{"formula": "(2×2) phase of fcc-site O on Pt(111) at 1/4 ML coverage", "case": "surface O atom (bonded to H and 2 Pt; 0.5 Å above the adsorbate-free surface's top heavy atom) beside the adsorbed product of the step RuCp2 → C10H9Ru* + H* (RuCp2 dissociates at a C-H bond of a ring), θ = 0.94 nm⁻²", "xc": "PBEsol ΔSCF on r²SCAN+rVV10 geometries", "remark": "its lab check passed, but had no case like this; the program warned about the relaxation's electronic state; the product may have lower forms", "O 1s binding energy (referenced to the Fermi level, calibrated to one measured line) [eV]": 530.28}
{"formula": "InAs (indium arsenide)", "sg": "F-43m", "case": "uniaxial tension along [111] superimposed on a constant hydrostatic pressure of 4 GPa, other stress components relaxed, stress and strain relative to the hydrostatic state", "xc": "RPBE", "true stress σ at a tensile strain of 15% [GPa]": 11.1, "true stress σ at a tensile strain of 17.5% [GPa]": 11.9, "true stress σ at a tensile strain of 20% [GPa]": 12.1, "true stress σ at a tensile strain of 22.5% [GPa]": 11.8}
{"formula": "oxygen interstitial near the heterointerface of an amorphous HfO2 film on amorphous Al2O3", "case": "charge-dependent bonding (+2: 2 Al + 1 O, -2: 4 Al), 1.8 Å within a-HfO2 from interface 1", "xc": "DFT-HSE06", "remark": "one site in one model; its depth differs with its charge", "integrated spin density in charge state +1 [Bohr magnetons]": 1, "closest-neighbor bond length of the O atom, to another O, charge state +1 [Å]": 1.322, "IAO partial charge on O (charge state +1) [e]": -0.30, "largest Hirshfeld atomic magnetic moment, on O, in charge state +1 [Bohr magnetons]": 0.65}
{"formula": "reaction Ni(dmap)2(g) + 2 Al(C2H5)3(g) → Ni(s) + 2 Al(C2H5)2(dmap)(g) + 2 C2H4(g) + H2(g)", "case": "dmap: 1-dimethylamino-2-propoxide", "xc": "r²SCAN+rVV10//rev-vdW-DF2", "remark": "this method missed its lab check, putting depositions too far uphill", "ΔE_el for the reaction [eV]": -2.20, "thermodynamic driving force as ΔG of reaction at 200 °C, each gas at 1 bar [eV]": -3.52, "thermodynamic driving force as ΔG of reaction at 300 °C, each gas at 1 bar [eV]": -3.75, "thermodynamic driving force as ΔG of reaction at 400 °C, each gas at 1 bar [eV]": -3.98}
{"formula": "am-SiO2 with 4.1 F per nm² of surface", "case": "etch step (*O)SiF3 + Cl2(g) → *OCl + SiClF3(g) (Cl2 breaking the last Si-O back bond; once the site has reacted with 1 HF), four-coordinate silicon site, initial bond distances 1.56, 1.56 and 1.57 Å to fluorine and 1.60 Å to oxygen, 1.45 nm² cell", "xc": "r²SCAN+rVV10", "remark": "one patch of a glass that a learned potential made; one site of one small amorphous model; the surface is metastable, as it has a lower form", "zero-point vibrational energy correction to the barrier from the adsorbed state [eV]": -0.04, "ZPE correction to E_TS (referenced to separated reactants) [eV]": -0.02, "zero-point energy correction to the pre-reaction adsorption energy [eV]": 0.02, "ZPVE correction to ΔE_rxn (separated products relative to separated reactants) [eV]": -0.02}
{"formula": "an extra N atom in amorphous Ta50Si20N30", "case": "in one cell, at the most stable site, with nearby atoms Si 1.72, Ta 2.03, Ta 2.15, Ta 2.16 Å away, without zero-point energy", "xc": "PBEsol on rescaled r²SCAN geometries", "remark": "not checked against measurements; a learned potential made the glass", "absorption energy per atom at the most stable site relative to N2 gas [eV]": -1.10}
{"formula": "the reaction PF* → F* + P* on Co/Si-terminated CoSi2(110)", "xc": "optB88-vdW//rev-vdW-DF2", "remark": "the same calculation in rev-vdW-DF2 missed its lab check", "forward activation barrier from the adsorbed reactant [eV]": 0.30}
{"formula": "Ge", "case": "substitutional Co atom, at the measured lattice, charge 0, spin 1/2, about C3v symmetry, nucleus: Ge with 4 Ge at 2.44 to 2.45 Å, 6.17 Å from the atom with the most spin, mean of 3 alike", "xc": "DD-PBE0 on HSE06 geometries", "remark": "may be spin-contaminated", "Voronoi atomic spin population ρ [electrons]": 0.012}